Computed values

When the (001) surface of orthorhombic palladium diselenide is calculated with r2SCAN+rVV10, the ionization potential is 4.96 eV.
When the (010) surface of ScInS$_3$ [Cmc2$_1$] is calculated with r2SCAN+rVV10, the ionization potential is 7.08 eV.
We ran DFT-r2SCAN on the (30-1) surface of Cd2Ge2AsP3 [C2] and found that its ionization potential is 5.31 eV.
When the (111) surface of gadolinia (Gd$_2$O$_3$) [Ia$\bar{3}$] is calculated with DFT-r2SCAN, the ionization potential is 5.38 eV.